| Compound | Symmetry | Theory | Formation energy per atom [eV per atom] |
|---|---|---|---|
| Sr₂CaMg₅ | #139 | r2SCAN | -0.02 |
| TiIrGe | Pnma | r2SCAN | -0.78 |
| SrCaAg₂Cl₆ | #146 | r2SCAN+rVV10 | -1.95 |
| Cs3In5Ga4 | I-4m2 | r2SCAN | -0.26 |
| YNiCu₂Ga | #44 | r2SCAN | -0.32 |
| C₁₀H₁₂CoN₆O₆ | #15 | r2SCAN+rVV10 | -0.46 |
| Cs₂Tl₃InI₆ | #12 | r2SCAN+rVV10 | -1.00 |
| Cu₃AgAu₄ | #51 | r2SCAN | -0.02 |
| Sc₄ZrZn₅ | #123 | r2SCAN | -0.39 |
| TaAuAl | #129 | r2SCAN | -0.26 |
| SrPd2P2 | P4/mmm | r2SCAN | -0.89 |
| Pd₂Cu₂Zn₃ | #12 | r2SCAN | -0.34 |
| La₃Mg₃AuTl₂ | #189 | r2SCAN | -0.55 |
| Ba₂YSe₃ | #164 | r2SCAN+rVV10 | -2.25 |
| CaYCu3 | Cmcm | r2SCAN | -0.16 |
| C₂₄H₃₈N₄NiO₄P₂S₄ | #2 | r2SCAN+rVV10 | -0.23 |
| Cr₃SBr₄Cl₃ | #156 | r2SCAN+U+rVV10 | -1.11 |
| RaMgGe | #129 | r2SCAN | -0.54 |
| Y₄SnTe₂S | #74 | r2SCAN+rVV10 | -1.60 |
| Sr₃Pd₆Ga₂ | #229 | r2SCAN | -0.70 |
| Y₂IrGa₃ | #8 | r2SCAN | -0.83 |
| La2Rh5Ge4 | Fmmm | r2SCAN | -0.86 |
| Y₄AlSn₃ | #25 | r2SCAN | -0.78 |
| Fr₂KVF₆ | #166 | r2SCAN+U | -3.16 |
| Y₂Rh₅InGe₂ | #127 | r2SCAN | -0.85 |
| BaLaSn3 | Cmcm | r2SCAN | -0.74 |
| Sc₂Mg₂Ag₂AuTl | #115 | r2SCAN | -0.41 |
| V₂RhGa | #139 | r2SCAN | -0.47 |
| Cu₂MgMn₄(PO₄)₆ | #1 | r2SCAN+U | -2.21 |
| CuFe₂F₈·2H₂O | #15 | r2SCAN+U | -1.97 |
| MnAuInTe3 | Pnma | r2SCAN+rVV10 | -0.32 |
| TiTa₂Nb | #123 | r2SCAN | 0.05 |